ordered Mg0.5Zn0.5I2 (P2/m) by r2SCAN+rVV10 → effective mass of electrons 0.52 mₑ
BaNb2O12Sr2Zr2 (R3m) by DFT (PBEsol) → calculated electronic band gap 2.20 eV
Al5Cu3Ni2 (Cm), (0 1 0) facet, 6.0 Å slab by PW91 (remark: doubtful: it includes the strain energy of another functional's geometry) → surface energy γ 1.62 J m⁻²
AuGaTe2 (P3m1), neutral Ga self-interstitial, 36-atom supercell, referenced to the pure elements by DFT-LDA → formation enthalpy 0.19 eV
InGaAl2P4 (P3m1), neutral P-on-In antisite, 32-atom cell, from the pure elements by TPSS (remark: doubtful: it includes the strain energy of another functional's geometry) → formation enthalpy 1.64 eV
S3Se (Cmc21) by PBE+D3(BJ) → theoretical density 3.441 g/cm3, mean NN distance 2.149 Å, lattice parameter a 5.053 Å, length of lattice vector b 8.317 Å, c-axis lattice parameter 8.046 Å, average Se nearest-neighbor distance 2.231 Å [observed: S3Se (phase not stated): density = 2.44 g/cm³]
PdPtSi2 (P21/m) by PET-OMat-S (machine-learned potential) → VRH shear modulus G 64.72 GPa, polycrystalline Young's modulus (Hill) 170.7 GPa
PdSn4 (Ccce), (1 1 0) facet, 8.6 Å slab by DFT-LDA → surface energy γ 0.78 J m⁻²
MoSeTe (P63mc), two-dimensional crystal, 3 layers thick by PBE+D3(BJ) → mean NN distance 2.598 Å, thickness between the outermost atoms 16.71 Å, avg. interlayer spacing 6.605 Å
Na2Mg2SbAs (Pmma) by DFT (PBE) → calculated maximum bandgap in the neighbourhood of the Fermi energy 1.056 eV, calculated E_LUMO − E_HOMO 1.056 eV
ZrCl3 (P63/mcm), Hf substituting for Zr, 1 in 6 by PBE+D3(BJ) → substitution energy 0.16 eV
ZnCdTe2 (P-4m2) by DFT-LDA → average volume per atom 30.0 Å³ per atom